Computed values

HSE06 on r²SCAN geometries gives an O atom (bonded to 1 In, 1 Ga and 1 Zn at 1.87 to 2.10 Å) in amorphous InGaZnO4 generated with a cooling rate of 3 K/ps (sample 8, generated by quenching, no defect introduced) (remark: such values missed their lab check; a learned potential made the glass) a quadrupole coupling C_Q of ¹⁷O of -4.84 MHz.
r²SCAN-D4/SMD//B3LYP-D4 predicts that the aqueous cleavage of the Si-O bond of SiF2-O in the ring SiF2O(SiH2O)3 (a cluster model of SiO2) by F⁻ (explicit solvation by 3 further H2O, 1 mol dm⁻³ etchant, by an associative mechanism) (remark: this method missed its lab check; the change with temperature is unreliable) has a log10 of the Eyring rate per bond in s⁻¹ (80 °C, 1 mol/L of etchant) of 6.9.
GGA-PBEsol predicts that interstitial N at the coincidence interface of tetragonal WSi2(110) with N-terminated TiN(111) (Γ = 1/0.71 atoms/nm², 4:9 interface supercell, twisted by 0.2°, TiN lattice strained 1.2% and 0.4%) (remark: the same calculation in r2SCAN missed its lab check; an idealized interface, with no sites tried inside the TiN; the fracture surfaces are metastable) has a Rice-Wang change in the work of separation per solute atom (negative if embrittling) (solute on the TiN fracture surface) of 0.85 eV.
ωB97M-V/SMD//B3LYP-D4 predicts that the aqueous cleavage of the Ge-O bond of GeH2(GeH3)-OH (a cluster model of germanium) by H2O2 (keeping its O-O bond) (explicit solvation by 3 further H2O, 1 mol dm⁻³ etchant, by an associative mechanism) (remark: this method missed its lab check) has an electronic energy of the reactant complex relative to the separated reactants of -33.9 kJ/mol, an electronic energy of the first transition state relative to the separated reactants (Ge-O forms and 2 H transfers) of 45.5 kJ/mol, an electronic energy of the intermediate relative to the separated reactants (adduct) of 43.2 kJ/mol, an electronic energy of the second transition state relative to the separated reactants (Ge-O breaks and 2 H transfers) of 42.3 kJ/mol and an electronic energy of the product complex relative to the separated reactants of -35.2 kJ/mol.